{"formula": "monoclinic ZrO2", "sg": "P21/c", "case": "interstitial N, net spin 1 μB at charge -2 and 0 μB at charge -3", "xc": "HISS", "remark": "one charge is never the lowest (negative U); such values missed their lab check", "ΔE_rel at q = -2, initial geometry q = -3 [eV]": 1.94, "mean number of phonons emitted (Huang–Rhys factor) on relaxing in charge state -2 from the charge -3 geometry": 66, "1D effective phonon energy ħΩ, charge -2, -2/-3 CCD [meV]": 27, "ΔE_rel at q = -3, initial geometry q = -2 [eV]": 1.81, "mean number of phonons emitted (Huang–Rhys factor) on relaxing in charge state -3 from the charge -2 geometry": 60, "1D effective phonon energy ħΩ, charge -3, -2/-3 CCD [meV]": 27}
{"formula": "bimolecular metathesis of gaseous SiH(CH3)2(N(CH3)2) and BH3 to gaseous SiH2(CH3)(N(CH3)2) and BH2CH3", "xc": "CCSD(T)//ωB97X-D3(BJ)", "remark": "not checked against measurements", "ΔHr(T = 298 K) [kJ mol⁻¹]": -5.8}